## c-boron nitride, titanium incorporated on the boron sublattice (TiB), charge 0, spin 1/2, about D2d symmetry, nucleus: N with 4 B at 1.54 to 1.57 Å, 3.99 Å from the atom with the most spin, mean of 8 alike
PBEsol on HSE06 geometries results
¹⁴N Fermi contact hyperfine constant: 1.41 MHz
nitrogen-14 anisotropic hyperfine parameter (A∥ − a)/2: 0.14 MHz
C_Q(¹⁴N): -0.41 MHz
site spin magnetisation (Voronoi-cell integration): 0.002 electrons